Simulation summary

r²SCAN gives the (10-14) surface plane of CeTh3O8 (R-3m, no. 166) an ionization potential (IP) of 6.18 eV.
r²SCAN gives CdZn4Se5 (I-4, no. 82) (temperature: 300) a phonon thermal conductivity κph in the direction where it is highest, from the Boltzmann equation with r2SCAN at 300 K of 8.48 W/mK, an average lattice thermal conductivity κL at 300 K without isotope scattering (Boltzmann transport equation, r2SCAN) of 8.60 W/mK, a proportion of heat-carrying phonon scattering due to four-phonon interactions in an r2SCAN BTE calculation at 300 K of 13.3 %, a thermal-conductivity-weighted median phonon mean free path at 300 K from r2SCAN BTE calculations of 195.3 nm, a BTE-calculated LTC along the a axis at 300 K using r2SCAN of 8.48 W/mK and a component of the lattice thermal conductivity tensor along b at 300 K (DFT-r2SCAN, BTE) of 8.48 W/mK.
r²SCAN gives the (10-11) surface plane of HfZnGa (P-6m2, no. 187) a surface energy σ of 1.67 J/m2.
r²SCAN predicts that Sm3Rh3Al (Cmcm) has a V/N of 21.2 A^3/atom.
DD-r²SCANH with spin-orbit coupling gives KCuZnTe2 (I-4m2, no. 119) an offset of the lowest direct gap above the band gap computed with DD-r²SCANH of 0.07 eV.
r²SCAN predicts that ErNiGa4 (Cmcm) (remark: 4f moments left out) has a net magnetization of 0.00 μ_B/atom.
r²SCAN gives the (111) surface plane of Y3VO6 (Ibca, no. 73) an ionization potential (IP) of 3.28 eV.
r²SCANh, of the electrons alone, at long wavelengths predicts that marcasite-type RuTe2 (Pnnm) has a birefringence magnitude of 0.409 and an index of refraction of 3.921.